Calculated properties

[r²SCAN] AlGaNiY (space group Cmc2_1): density of states within about 0.2 eV of the Fermi level = 0.378 states/eV per atom, shear modulus (Hill average) = 59.56 GPa, Young's modulus (Hill average) = 148.6 GPa, Poisson's ratio (Hill average) = 0.247, longitudinal speed of sound in a polycrystal = 5.522 km/s, transverse speed of sound in a polycrystal = 3.199 km/s
[GGA-PBEsol] C2N3V3W2 (space group R3m): density of states within about 0.2 eV of the Fermi level = 0.631 states/eV per atom
[MVS] L12 Rh3Ti, (110)-plane biaxial strain: +2.4% (remark: doubtful: the k-mesh, or the interpolation on it, may be too coarse): density of states within about 0.2 eV of the Fermi level = 0.993 states/eV per atom
[r²SCAN+rVV10] Ga2IrRu (space group Fm-3m): density of states within about 0.2 eV of the Fermi level = 0.268 states/eV per atom
[GGA-PBEsol] Pd2Cu3In2 (space group C2/m): density of states within about 0.2 eV of the Fermi level = 0.298 states/eV per atom, shear modulus (Hill average) = 33.27 GPa, Young's modulus (Hill average) = 92.50 GPa, Poisson's ratio (Hill average) = 0.390, longitudinal speed of sound in a polycrystal = 4.272 km/s, transverse speed of sound in a polycrystal = 1.812 km/s
[optB88-vdW] S2Se2TiW (space group P3m1), lattice fixed to that of WZrS2Se2: density of states within about 0.2 eV of the Fermi level = 0.437 states/eV per atom
[GGA-PBEsol] ordered Mo0.5W0.5Al3 (space group C2/m) (remark: doubtful): density of states within about 0.2 eV of the Fermi level = 0.503 states/eV per atom
[vdW-DF-C09] GePtS2Te2 (space group P-3m1), lattice fixed to that of GeSnS2Te2: density of states within about 0.2 eV of the Fermi level = 0.400 states/eV per atom
[rSCAN] CaFeNiSi2 (space group I-4m2), under biaxial strain of -3% in the (001) plane, other dimensions fixed: density of states within about 0.2 eV of the Fermi level = 0.374 states/eV per atom
[rSCAN] AuIr3Y4 (space group P4/mmm) (remark: doubtful): density of states within about 0.2 eV of the Fermi level = 0.399 states/eV per atom
[GGA-PBEsol] GePt2SbSr (space group P4/nmm): density of states within about 0.2 eV of the Fermi level = 0.464 states/eV per atom
[GGA-PBEsol] Y2Ni4AlSi3 (space group P-4m2), -1.6% biaxial strain in the (001) plane (remark: doubtful): density of states within about 0.2 eV of the Fermi level = 0.548 states/eV per atom